DFT results

r2SCAN meta-GGA gives FeNi2 [I41/amd] a calculated VBM–CBM gap of 0.00 eV.
HSE06 hybrid DFT predicts that triclinic NH4K3Na3Tl3Be4InAlF22 [#1] has a calculated VBM–CBM gap of 5.53 eV.
DD-RSH-CAM with spin-orbit coupling gives wurtsalt ZnZrN2 a calculated VBM–CBM gap of 3.38 eV.
r2SCAN meta-GGA gives rhombohedral Cs2Au5In8 [#166] a calculated VBM–CBM gap of 0.00 eV.
HSE06 hybrid DFT gives orthorhombic MoI3 [#59] a calculated VBM–CBM gap of 2.53 eV.
HSE06 hybrid DFT predicts that orthorhombic CdZn5Se3S3 [#25] has a calculated VBM–CBM gap of 2.12 eV.
DD-r²SCANH with spin-orbit coupling predicts that tetragonal LiCa2SbO [#123] has a calculated VBM–CBM gap of 1.12 eV.
HSE06 hybrid DFT gives BaLaThCu3Bi4 [Cc] a calculated VBM–CBM gap of 0.65 eV.
HSE06 hybrid DFT predicts that zinc-blende CdS [#216] has a calculated VBM–CBM gap of 2.14 eV. When CdS (F-43m) is measured, the band gap is 2.42 eV (sphalerite, 298 K).
r2SCAN meta-GGA predicts that rhombohedral Ti2B2N [#166] has a calculated VBM–CBM gap of 0.00 eV.
DD-RSH-CAM with spin-orbit coupling predicts that tetragonal Zr4O5N2 [#108] has a calculated VBM–CBM gap of 4.09 eV.
r²SCAN+rVV10 gives triclinic In3AlTi2Se10 [#1] a calculated VBM–CBM gap of 0.50 eV.